PtFe₂ (Fd3̄m)
functional: r2SCAN+SOC
spin magnetization: 1.78 T

Mn₅Cr₃ (Cmmm)
functional: r2SCAN+SOC
spin magnetization: 0.13 T

full-Heusler MnNi₂Ge
functional: r2SCAN+SOC
spin magnetization: 1.06 T

AgNi₄Mg (F4̄3m)
functional: r2SCAN+SOC
spin magnetization: 0.24 T

Ni₄CrSc (F4̄3m)
functional: r2SCAN+SOC
spin magnetization: 0.87 T

TcLiNaF₆ (P3̄1c)
functional: r2SCAN+SOC
spin magnetization: 0.31 T

τ-Ni₂₁B₆Sb₂
functional: r2SCAN+SOC
spin magnetization: 0.07 T

PtFe₄Cr (F4̄3m)
functional: r2SCAN+SOC
spin magnetization: 1.09 T